the reaction CH3CH2CHC* → CH3CHCHC* + H* on Ni(111) by RPBE//rev-vdW-DF2 -> activation energy (Ea) relative to the adsorbed reactant state 1.05 eV
InGaZnO₄ (amorphous, low density, 4.75 g/cm³), O atom (bonded to 3 Ga; 3.30 Å from the defect) at interstitial H (charge +1; as a hydroxyl; nearest metals Ga at 2.3 Å, Ga at 2.6 Å, In at 2.7 Å, Ga at 2.9 Å and Ga at 3.1 Å) by DFT-r2SCAN (remark: such values missed their lab check; a learned potential made the glass; includes a lasting rearrangement of the glass) -> ¹⁷O quadrupolar coupling constant C_Q 5.73 MHz, EFG asymmetry parameter η 0.10
WC-type tantalum nitride, scandium-on-tantalum substitution (Sc(Ta)) by DFT-PBEsol (remark: not checked against measurements) -> P_min, lowest principal value of the elastic dipole tensor Pij (P > 0 for expansion) -1.3 eV, intermediate principal elastic dipole component (sign convention: positive = expansive) 3.2 eV, highest principal component of the elastic dipole tensor, P_max (positive for expansion of the host) 3.2 eV
Cd interstitial in a-SiO₂, defect charge +1, EF at mid-gap, mean over cells (lowest-energy site in each) by HSE06 on r2SCAN geometries (remark: not checked against measurements; a learned potential made the glass) -> solution energy relative to a free cadmium atom 0.72 eV
W(110) with an ordered (2×1) O adlayer in triply coordinated sites at θ = 1/2, reaction HfCl4 → HfCl3* + Cl* (dissociative adsorption), surface cell area 1.13 nm² by RPBE//r2SCAN+rVV10 (remark: r2SCAN+rVV10 missed its lab check on barriers) -> activation barrier relative to the adsorbed state 0.12 eV, ETS − E(separated reactants) 0.20 eV, energy barrier of the reverse step 0.04 eV, ΔE‡_overall, largest rise from any state to a subsequent one 0.20 eV
gas-phase reaction Mo(NEtMe)5 → MoH(NEtMe)4 + MeN=CHMe by r2SCAN-D4//PBE0-D3(BJ) (remark: not checked against measurements) -> reaction enthalpy change, ΔH_rxn (298 K) 103.4 kJ/mol
bond scission of adsorbed Al(CH₃)F₂ that gives Al(CH₃)F* and F* on ruthenium (0001) by RPBE//rev-vdW-DF2 (remark: this method puts whole depositions too far uphill) -> surface reaction energy ΔE, each adsorbate in its own cell 0.92 eV
wurtzite GaN (space group P63mc), Fe on Ga's site next to interstitial H, charge 0, spin 2, about Cs symmetry, nucleus: H with 1 N at 1.02 Å and 1 Fe at 1.87 Å, part of the defect, 1.87 Å from the atom with the most spin by DD-PBE0 on HSE06 geometries -> ¹H isotropic hyperfine coupling constant 0.00 MHz, T(¹H) (A∥ = A_iso + 2T) 9.44 MHz, spin-up minus spin-down electron count in the atom's Voronoi cell 0.011 electrons
α-cristobalite SiO₂(101) surface with 4.9 single silanols/nm², etch step (*O)3SiCl + HF(g) + H2O(g) → (*O)3SiF + HCl(g) + H2O(g) (HF replacing Cl, with H2O as the proton's relay), 1.63 nm² supercell by transition-state theory on HSE06-D3(BJ)//r2SCAN+rVV10 with a CCSD(T) cluster correction (remark: r2SCAN+rVV10 missed its lab check on barriers) -> log base 10 of the per-second reaction rate constant of the adsorbed species at 25 °C -8.9, log base 10 of the per-second reaction rate constant of the adsorbed species at 250 °C -0.3, log base 10 of the per-second reaction rate constant of the adsorbed species at 600 °C 4.2
gas-phase reaction Ag(iPrCp) → Ag + iPrCp by r2SCAN-D4//PBE0-D3(BJ) (remark: not checked against measurements) -> reaction enthalpy for bond cleavage at 298 K 137.9 kJ/mol
W-for-Ti substitution at the (011) twin boundary of C54-TiSi₂, 0.88 at./nm² of solute, a < b < c by PBEsol + Landauer transport (remark: the same calculation in r2SCAN missed its lab check on pure metals' clean boundaries; the solute hardly binds there; the solute's site lies off the boundary plane; may not be converged) -> change in specific resistance relative to the clean grain boundary 0.135 fΩ m², AR 0.918 fΩ m², average electron reflection coefficient 36.0 %, Landauer conductance per unit area 0.3916 ×10¹⁵ S/m²
a parallel bilayer of PtSe2 on HfSe2 in AbC AbC stacking, sites lettered from the bottom, anions in capitals, strained to a common lattice by optB86b-vdW (remark: not checked against measurements) -> vacuum-aligned VBM (upper-side vacuum) -5.672 eV, vacuum-aligned CBM (top-side vacuum reference) -5.233 eV